According to DD-PBE0 on HSE06 geometries, Ga on Zr's site in monoclinic ZrO2 (space group P21/c) (charge +1, spin 1, about C1 symmetry, nucleus: Zr with 7 O at 2.06 to 2.27 Å, 3.72 Å from the atom with the most spin) (remark: a lower, rearranged state exists; the sign means little, as η is near 1) has an e²qQ/h (⁹¹Zr) of 37.2 MHz. At the DD-PBE0 on HSE06 geometries level, Sr on Hf's site next to W on Hf's site in HfZrO4 (space group Pc) (polar orthorhombic phase, Hf and Zr in alternate (001) planes, charge +1, spin 1/2, about C1 symmetry, nucleus: Zr with 7 O at 2.02 to 2.33 Å, 2.1 Å from the atom with the most spin) (remark: this charge is never the stable one) shows an e²qQ/h (⁹¹Zr) of -18.5 MHz and a Voronoi spin population of the atom of -0.012 electrons.